Simulation summary

According to rMS-RPBEl, a neutral Ag vacancy (site 4 of 5) in Mg3Ag12Al (P4/mmm) (32-atom cell, from the pure elements) (remark: doubtful: it includes the strain energy of another functional's geometry) has an E_f of 0.84 eV.
At the HSE06 level, neutral Cu on the Pt site (site 1 of 4) in CuPt9Zn2 (P4/mmm, #123) (48-atom cell, from the pure elements) (remark: doubtful: it includes the strain energy of another functional's geometry) shows an E_f of 0.22 eV.
According to HSE06, a neutral Mo-site vacancy (site 1 of 4) in Mo7Ta (P4/mmm, #123) (32-atom cell, Ta-rich) (remark: doubtful: it includes the strain energy of another functional's geometry) has an E_f of 4.76 eV.
At the r2SCAN+rVV10 level, a neutral Ti-site vacancy (next to 4 Co, 6 Ti and 4 Zn) in CoTi4Zn3 (P4/mmm, #123) (32-atom cell, from the pure elements) (remark: doubtful: a missing or small moment may come from starting with too little spin, or none) shows an E_f of 1.54 eV.
At the r²SCAN level, neutral Al on the Li site in ordered spinel Al5LiO8 (56-atom cell, from the pure elements) shows an E_f of 7.03 eV.
At the SCAN+rVV10 level, neutral W on the Mo site in Mo2Nb2W3 (R-3m, #166) (28-atom cell, from the pure elements) (remark: doubtful: it includes the strain energy of another functional's geometry) shows an E_f of 0.10 eV.
At the PBEsol level, a neutral Ga-on-B antisite in LaRu2Ga2B (P4/mmm) (24-atom cell, from the pure elements) shows an E_f of 1.91 eV.
At the GAM level, a neutral H interstitial in Pd6CuZn2 (Fmmm) (27-atom cell, from the pure elements) (remark: doubtful: it includes the strain energy of another functional's geometry) shows an E_f of 0.07 eV.
At the HSE06 level, a neutral Y-on-Al antisite (11-fold site) in YRhAl5 (P4/mmm) (56-atom cell, from the pure elements) (remark: doubtful: it includes the strain energy of another functional's geometry) shows an E_f of 1.56 eV.
According to HSE06, a neutral Au self-interstitial in AgAu2SrZn2 (P-3m1, #164) (36-atom cell, from the pure elements) (remark: doubtful: it includes the strain energy of another functional's geometry) has an E_f of 0.71 eV.
According to SG4, a neutral H interstitial defect in Ge3Ir4MgSr2 (P-4m2, #115) (30-atom cell, from the pure elements) (remark: doubtful: it includes the strain energy of another functional's geometry) has an E_f of -0.06 eV.
At the r2SCAN+D3(BJ) level, a neutral S-site vacancy (next to 1 Cd and 3 Zn) in CdS3SeZn3 (Amm2, #38) (32-atom cell, from the pure elements) shows an E_f of 3.13 eV.